Al₂Te₅ (I4/m), conduction-band electrons; r²SCAN with spin–orbit coupling; absolute Seebeck coefficient S(T = 600 K) at doping level N = 1e+18 cm⁻³: -588 uV/K; absolute Seebeck coefficient S(T = 600 K) at doping level N = 1e+19 cm⁻³: -395 uV/K; absolute Seebeck coefficient S(T = 600 K) at doping level N = 1e+20 cm⁻³: -228 uV/K; absolute Seebeck coefficient S(T = 600 K) at doping level N = 1e+21 cm⁻³: -110 uV/K
Ti₃SnO₇ (P2₁/m), holes in the valence band; HSE06 with spin–orbit coupling; absolute Seebeck coefficient S(T = 600 K) at doping level N = 1e+18 cm⁻³: 763 uV/K; absolute Seebeck coefficient S(T = 600 K) at doping level N = 1e+19 cm⁻³: 564 uV/K; absolute Seebeck coefficient S(T = 600 K) at doping level N = 1e+20 cm⁻³: 366 uV/K; absolute Seebeck coefficient S(T = 600 K) at doping level N = 1e+21 cm⁻³: 167 uV/K
Bi₂Sn₂Te₅ (P3̄m1), conduction-band electrons; r²SCAN with spin–orbit coupling (remark: The undoped crystal's own electrons and holes change the coefficient by 10 μV/K or more up to 10¹⁹ per cm³ at 300 K, up to 10²⁰ at 600 K and up to 10²⁰ at 900 K, and the second set's often at heavier doping and lower temperature too. Those values, of which some even have their sign reversed, hang on the overlap, and on giving electrons and holes the same relaxation time. r2SCAN can close a real gap. HSE06 gives these bands no gap); absolute Seebeck coefficient S(T = 600 K) at doping level N = 1e+18 cm⁻³: 114 uV/K; absolute Seebeck coefficient S(T = 600 K) at doping level N = 1e+19 cm⁻³: 102 uV/K; absolute Seebeck coefficient S(T = 600 K) at doping level N = 1e+20 cm⁻³: -17 uV/K
β-GaS (P63/mmc), electrons; HSE06 with spin–orbit coupling; absolute Seebeck coefficient S(T = 600 K) at doping level N = 1e+18 cm⁻³: -632 uV/K; absolute Seebeck coefficient S(T = 600 K) at doping level N = 1e+19 cm⁻³: -434 uV/K; absolute Seebeck coefficient S(T = 600 K) at doping level N = 1e+20 cm⁻³: -241 uV/K; absolute Seebeck coefficient S(T = 600 K) at doping level N = 1e+21 cm⁻³: -83 uV/K
Rb2Cr2O7 (C2/c), holes; HSE06 with spin–orbit coupling (remark: The holes are so heavy that they may hop rather than move in bands, which the calculation assumes); absolute Seebeck coefficient S(T = 600 K) at doping level N = 1e+18 cm⁻³: 838 uV/K; absolute Seebeck coefficient S(T = 600 K) at doping level N = 1e+19 cm⁻³: 640 uV/K; absolute Seebeck coefficient S(T = 600 K) at doping level N = 1e+20 cm⁻³: 441 uV/K; absolute Seebeck coefficient S(T = 600 K) at doping level N = 1e+21 cm⁻³: 243 uV/K
Ca₂MgWO₆ (P2₁/c), conduction-band electrons; HSE06 with spin–orbit coupling; absolute Seebeck coefficient S(T = 600 K) at doping level N = 1e+18 cm⁻³: -725 uV/K; absolute Seebeck coefficient S(T = 600 K) at doping level N = 1e+19 cm⁻³: -528 uV/K; absolute Seebeck coefficient S(T = 600 K) at doping level N = 1e+20 cm⁻³: -336 uV/K; absolute Seebeck coefficient S(T = 600 K) at doping level N = 1e+21 cm⁻³: -173 uV/K
NiN₂Se₂ (C2/m), conduction-band electrons; HSE06 with spin–orbit coupling; absolute Seebeck coefficient S(T = 600 K) at doping level N = 1e+18 cm⁻³: -45 uV/K; absolute Seebeck coefficient S(T = 600 K) at doping level N = 1e+19 cm⁻³: -192 uV/K; absolute Seebeck coefficient S(T = 600 K) at doping level N = 1e+20 cm⁻³: -354 uV/K; absolute Seebeck coefficient S(T = 600 K) at doping level N = 1e+21 cm⁻³: -175 uV/K
AgInGa₄Te₈ (C2), holes in the valence band; HSE06 with spin–orbit coupling; absolute Seebeck coefficient S(T = 600 K) at doping level N = 1e+18 cm⁻³: 552 uV/K; absolute Seebeck coefficient S(T = 600 K) at doping level N = 1e+19 cm⁻³: 361 uV/K; absolute Seebeck coefficient S(T = 600 K) at doping level N = 1e+20 cm⁻³: 196 uV/K; absolute Seebeck coefficient S(T = 600 K) at doping level N = 1e+21 cm⁻³: 62 uV/K
RuSbS (P2₁/c), holes in the valence band; HSE06 with spin–orbit coupling; absolute Seebeck coefficient S(T = 600 K) at doping level N = 1e+18 cm⁻³: 651 uV/K; absolute Seebeck coefficient S(T = 600 K) at doping level N = 1e+19 cm⁻³: 454 uV/K; absolute Seebeck coefficient S(T = 600 K) at doping level N = 1e+20 cm⁻³: 270 uV/K; absolute Seebeck coefficient S(T = 600 K) at doping level N = 1e+21 cm⁻³: 125 uV/K
ZrS₂ (R3̄m), holes in the valence band; HSE06 with spin–orbit coupling; absolute Seebeck coefficient S(T = 600 K) at doping level N = 1e+18 cm⁻³: 656 uV/K; absolute Seebeck coefficient S(T = 600 K) at doping level N = 1e+19 cm⁻³: 458 uV/K; absolute Seebeck coefficient S(T = 600 K) at doping level N = 1e+20 cm⁻³: 261 uV/K; absolute Seebeck coefficient S(T = 600 K) at doping level N = 1e+21 cm⁻³: 97 uV/K
YWN₃ (Ama2), holes in the valence band; r²SCAN with spin–orbit coupling; absolute Seebeck coefficient S(T = 600 K) at doping level N = 1e+18 cm⁻³: 753 uV/K; absolute Seebeck coefficient S(T = 600 K) at doping level N = 1e+19 cm⁻³: 555 uV/K; absolute Seebeck coefficient S(T = 600 K) at doping level N = 1e+20 cm⁻³: 357 uV/K; absolute Seebeck coefficient S(T = 600 K) at doping level N = 1e+21 cm⁻³: 163 uV/K
β-Si₃N₄, holes in the valence band; r²SCAN with spin–orbit coupling; absolute Seebeck coefficient S(T = 600 K) at doping level N = 1e+18 cm⁻³: 661 uV/K; absolute Seebeck coefficient S(T = 600 K) at doping level N = 1e+19 cm⁻³: 463 uV/K; absolute Seebeck coefficient S(T = 600 K) at doping level N = 1e+20 cm⁻³: 269 uV/K; absolute Seebeck coefficient S(T = 600 K) at doping level N = 1e+21 cm⁻³: 114 uV/K
rock-salt LaAs (Fm3̄m), conduction-band electrons; r²SCAN with spin–orbit coupling (remark: The undoped crystal's own electrons and holes change the coefficient by 10 μV/K or more up to 10¹⁹ per cm³ at 300 K, up to 10²⁰ at 600 K and up to 10²⁰ at 900 K, and the second set's often at heavier doping and lower temperature too. Those values hang on the overlap, and on giving electrons and holes the same relaxation time. r2SCAN can close a real gap. HSE06 gives these bands no gap); absolute Seebeck coefficient S(T = 600 K) at doping level N = 1e+18 cm⁻³: -60 uV/K; absolute Seebeck coefficient S(T = 600 K) at doping level N = 1e+19 cm⁻³: -73 uV/K; absolute Seebeck coefficient S(T = 600 K) at doping level N = 1e+20 cm⁻³: -110 uV/K; absolute Seebeck coefficient S(T = 600 K) at doping level N = 1e+21 cm⁻³: -44 uV/K
Na8SnSi6O18 (R-3m), holes; HSE06 with spin–orbit coupling (remark: The holes are so heavy that they may hop rather than move in bands, which the calculation assumes); absolute Seebeck coefficient S(T = 600 K) at doping level N = 1e+18 cm⁻³: 851 uV/K; absolute Seebeck coefficient S(T = 600 K) at doping level N = 1e+19 cm⁻³: 653 uV/K; absolute Seebeck coefficient S(T = 600 K) at doping level N = 1e+20 cm⁻³: 454 uV/K; absolute Seebeck coefficient S(T = 600 K) at doping level N = 1e+21 cm⁻³: 256 uV/K
BaAu₂F₈ (I4̄), conduction-band electrons; HSE06 with spin–orbit coupling (remark: The electrons are so heavy that they may hop rather than move in bands, which the calculation assumes); absolute Seebeck coefficient S(T = 600 K) at doping level N = 1e+18 cm⁻³: -806 uV/K; absolute Seebeck coefficient S(T = 600 K) at doping level N = 1e+19 cm⁻³: -608 uV/K; absolute Seebeck coefficient S(T = 600 K) at doping level N = 1e+20 cm⁻³: -409 uV/K; absolute Seebeck coefficient S(T = 600 K) at doping level N = 1e+21 cm⁻³: -210 uV/K
Tl₂TeCl₆ (Fm3̄m), holes in the valence band; HSE06 with spin–orbit coupling; absolute Seebeck coefficient S(T = 600 K) at doping level N = 1e+18 cm⁻³: 774 uV/K; absolute Seebeck coefficient S(T = 600 K) at doping level N = 1e+19 cm⁻³: 575 uV/K; absolute Seebeck coefficient S(T = 600 K) at doping level N = 1e+20 cm⁻³: 376 uV/K; absolute Seebeck coefficient S(T = 600 K) at doping level N = 1e+21 cm⁻³: 173 uV/K
Bi₂O₂(SO₃) (P1), holes in the valence band; HSE06 with spin–orbit coupling; absolute Seebeck coefficient S(T = 600 K) at doping level N = 1e+18 cm⁻³: 607 uV/K; absolute Seebeck coefficient S(T = 600 K) at doping level N = 1e+19 cm⁻³: 409 uV/K; absolute Seebeck coefficient S(T = 600 K) at doping level N = 1e+20 cm⁻³: 220 uV/K; absolute Seebeck coefficient S(T = 600 K) at doping level N = 1e+21 cm⁻³: 84 uV/K
Nd2Ti2O5S2 (I4/mmm), electrons; r²SCAN with spin–orbit coupling (remark: The undoped crystal's own electrons and holes change the coefficient by 10 μV/K or more up to 10¹⁸ per cm³ at 900 K, and the second set's often at heavier doping and lower temperature too. Those values hang on the gap, and on giving electrons and holes the same relaxation time. r2SCAN usually makes a gap too narrow. In the DFT code and without spin-orbit coupling, HSE06 gives these bands a gap of 2.02 eV); absolute Seebeck coefficient S(T = 600 K) at doping level N = 1e+18 cm⁻³: -634 uV/K; absolute Seebeck coefficient S(T = 600 K) at doping level N = 1e+19 cm⁻³: -436 uV/K; absolute Seebeck coefficient S(T = 600 K) at doping level N = 1e+20 cm⁻³: -238 uV/K; absolute Seebeck coefficient S(T = 600 K) at doping level N = 1e+21 cm⁻³: -61 uV/K
Li₄As₂O₇ (P1̄), holes in the valence band; HSE06 with spin–orbit coupling (remark: The holes are so heavy that they may hop rather than move in bands, which the calculation assumes); absolute Seebeck coefficient S(T = 600 K) at doping level N = 1e+18 cm⁻³: 782 uV/K; absolute Seebeck coefficient S(T = 600 K) at doping level N = 1e+19 cm⁻³: 583 uV/K; absolute Seebeck coefficient S(T = 600 K) at doping level N = 1e+20 cm⁻³: 385 uV/K; absolute Seebeck coefficient S(T = 600 K) at doping level N = 1e+21 cm⁻³: 187 uV/K
YCu2ScO4 (P-3m1), electrons; r²SCAN with spin–orbit coupling; absolute Seebeck coefficient S(T = 600 K) at doping level N = 1e+18 cm⁻³: -694 uV/K; absolute Seebeck coefficient S(T = 600 K) at doping level N = 1e+19 cm⁻³: -496 uV/K; absolute Seebeck coefficient S(T = 600 K) at doping level N = 1e+20 cm⁻³: -301 uV/K; absolute Seebeck coefficient S(T = 600 K) at doping level N = 1e+21 cm⁻³: -125 uV/K
Li₅TaO₅ (C2/m), holes in the valence band; HSE06 with spin–orbit coupling; absolute Seebeck coefficient S(T = 600 K) at doping level N = 1e+18 cm⁻³: 813 uV/K; absolute Seebeck coefficient S(T = 600 K) at doping level N = 1e+19 cm⁻³: 614 uV/K; absolute Seebeck coefficient S(T = 600 K) at doping level N = 1e+20 cm⁻³: 416 uV/K; absolute Seebeck coefficient S(T = 600 K) at doping level N = 1e+21 cm⁻³: 223 uV/K
BaSnGe₃O₉ (P6̄c2), holes in the valence band; HSE06 with spin–orbit coupling; absolute Seebeck coefficient S(T = 600 K) at doping level N = 1e+18 cm⁻³: 776 uV/K; absolute Seebeck coefficient S(T = 600 K) at doping level N = 1e+19 cm⁻³: 578 uV/K; absolute Seebeck coefficient S(T = 600 K) at doping level N = 1e+20 cm⁻³: 379 uV/K; absolute Seebeck coefficient S(T = 600 K) at doping level N = 1e+21 cm⁻³: 180 uV/K
AgAuCl4 (C2/c), electrons; r²SCAN with spin–orbit coupling (remark: The undoped crystal's own electrons and holes change the coefficient by 10 μV/K or more up to 10¹⁸ per cm³ at 600 K and up to 10¹⁹ at 900 K, and the second set's often at heavier doping and lower temperature too. Those values hang on the gap, and on giving electrons and holes the same relaxation time. r2SCAN usually makes a gap too narrow. HSE06 gives these bands a gap of 1.83 eV); absolute Seebeck coefficient S(T = 600 K) at doping level N = 1e+18 cm⁻³: -606 uV/K; absolute Seebeck coefficient S(T = 600 K) at doping level N = 1e+19 cm⁻³: -428 uV/K; absolute Seebeck coefficient S(T = 600 K) at doping level N = 1e+20 cm⁻³: -236 uV/K; absolute Seebeck coefficient S(T = 600 K) at doping level N = 1e+21 cm⁻³: -77 uV/K
PrAuGe (P6₃mc), holes in the valence band; hybrid DFT (HSE06); absolute Seebeck coefficient S(T = 600 K) at doping level N = 1e+18 cm⁻³: -13 uV/K; absolute Seebeck coefficient S(T = 600 K) at doping level N = 1e+19 cm⁻³: -13 uV/K; absolute Seebeck coefficient S(T = 600 K) at doping level N = 1e+20 cm⁻³: -11 uV/K; absolute Seebeck coefficient S(T = 600 K) at doping level N = 1e+21 cm⁻³: 16 uV/K
ZrTi2Ni4Sb4 (I-42m), electrons; r²SCAN with spin–orbit coupling (remark: The undoped crystal's own electrons and holes change the coefficient by 10 μV/K or more up to 10¹⁸ per cm³ at 600 K and up to 10¹⁹ at 900 K, and the second set's often at heavier doping and lower temperature too. Those values hang on the gap, and on giving electrons and holes the same relaxation time. HSE06 gives these bands a gap of 0.92 eV); absolute Seebeck coefficient S(T = 600 K) at doping level N = 1e+18 cm⁻³: -645 uV/K; absolute Seebeck coefficient S(T = 600 K) at doping level N = 1e+19 cm⁻³: -494 uV/K; absolute Seebeck coefficient S(T = 600 K) at doping level N = 1e+20 cm⁻³: -299 uV/K; absolute Seebeck coefficient S(T = 600 K) at doping level N = 1e+21 cm⁻³: -125 uV/K
B1 RbH, conduction-band electrons; r²SCAN with spin–orbit coupling; absolute Seebeck coefficient S(T = 600 K) at doping level N = 1e+18 cm⁻³: -614 uV/K; absolute Seebeck coefficient S(T = 600 K) at doping level N = 1e+19 cm⁻³: -416 uV/K; absolute Seebeck coefficient S(T = 600 K) at doping level N = 1e+20 cm⁻³: -225 uV/K; absolute Seebeck coefficient S(T = 600 K) at doping level N = 1e+21 cm⁻³: -76 uV/K
rhombohedral ErOF, holes in the valence band; r²SCAN with spin–orbit coupling; absolute Seebeck coefficient S(T = 600 K) at doping level N = 1e+18 cm⁻³: 783 uV/K; absolute Seebeck coefficient S(T = 600 K) at doping level N = 1e+19 cm⁻³: 585 uV/K; absolute Seebeck coefficient S(T = 600 K) at doping level N = 1e+20 cm⁻³: 386 uV/K; absolute Seebeck coefficient S(T = 600 K) at doping level N = 1e+21 cm⁻³: 189 uV/K
BiSbTe3 (P2/m), electrons; HSE06 with spin–orbit coupling; absolute Seebeck coefficient S(T = 600 K) at doping level N = 1e+18 cm⁻³: 26 uV/K; absolute Seebeck coefficient S(T = 600 K) at doping level N = 1e+19 cm⁻³: -69 uV/K; absolute Seebeck coefficient S(T = 600 K) at doping level N = 1e+20 cm⁻³: -83 uV/K
3R-WSe2 (R3m), electrons; r²SCAN with spin–orbit coupling (remark: The undoped crystal's own electrons and holes change the coefficient by 10 μV/K or more up to 10¹⁸ per cm³ at 900 K, and the second set's often at heavier doping and lower temperature too. Those values hang on the gap, and on giving electrons and holes the same relaxation time. r2SCAN usually makes a gap too narrow. HSE06 gives these bands a gap of 1.36 eV); absolute Seebeck coefficient S(T = 600 K) at doping level N = 1e+18 cm⁻³: -616 uV/K; absolute Seebeck coefficient S(T = 600 K) at doping level N = 1e+19 cm⁻³: -420 uV/K; absolute Seebeck coefficient S(T = 600 K) at doping level N = 1e+20 cm⁻³: -236 uV/K; absolute Seebeck coefficient S(T = 600 K) at doping level N = 1e+21 cm⁻³: -120 uV/K
Pb₂O₃ (R3̄), holes in the valence band; r²SCAN with spin–orbit coupling; absolute Seebeck coefficient S(T = 600 K) at doping level N = 1e+18 cm⁻³: 735 uV/K; absolute Seebeck coefficient S(T = 600 K) at doping level N = 1e+19 cm⁻³: 536 uV/K; absolute Seebeck coefficient S(T = 600 K) at doping level N = 1e+20 cm⁻³: 338 uV/K; absolute Seebeck coefficient S(T = 600 K) at doping level N = 1e+21 cm⁻³: 142 uV/K
kieserite-type MgSeO₄·H₂O, holes in the valence band; HSE06 with spin–orbit coupling; absolute Seebeck coefficient S(T = 600 K) at doping level N = 1e+18 cm⁻³: 768 uV/K; absolute Seebeck coefficient S(T = 600 K) at doping level N = 1e+19 cm⁻³: 570 uV/K; absolute Seebeck coefficient S(T = 600 K) at doping level N = 1e+20 cm⁻³: 373 uV/K; absolute Seebeck coefficient S(T = 600 K) at doping level N = 1e+21 cm⁻³: 191 uV/K
BaSrAs₂ (P6̄2m), conduction-band electrons; r²SCAN with spin–orbit coupling (remark: The undoped crystal's own electrons and holes change the coefficient by 10 μV/K or more up to 10¹⁸ per cm³ at 600 K and up to 10¹⁹ at 900 K, and the second set's often at heavier doping and lower temperature too. Those values hang on the gap, and on giving electrons and holes the same relaxation time. r2SCAN usually makes a gap too narrow. HSE06 gives these bands a gap of 0.82 eV); absolute Seebeck coefficient S(T = 600 K) at doping level N = 1e+18 cm⁻³: -534 uV/K; absolute Seebeck coefficient S(T = 600 K) at doping level N = 1e+19 cm⁻³: -406 uV/K; absolute Seebeck coefficient S(T = 600 K) at doping level N = 1e+20 cm⁻³: -232 uV/K; absolute Seebeck coefficient S(T = 600 K) at doping level N = 1e+21 cm⁻³: -78 uV/K